crystal	space group	case	method	result
orthorhombic Pt3Ag7	Amm2, No. 38	-	optPBE-vdW	density of states N(E) averaged over approximately EF ± 0.2 eV 0.386 states/eV per atom
cubic TaCo4Cu	F-43m, No. 216	+4.5% biaxial strain in the (001) plane, other dimensions held	EAM (force field)	strain-induced change in total energy 50.78 meV per atom; mean in-plane stress (negative in compression) 13.00 GPa
cubic RbKNaCuF6	F-43m, No. 216	-	SOGGA	net magnetization 0.20 μB/atom
hexagonal BaCo2Ge	P63/mmc, No. 194	-	PBEsol+DMFT	maximum PM-phase persistent d-shell moment 0.543 μB; maximum short-time (τ = 0) d-shell moment 1.446 μB; QP mass enhancement 1.903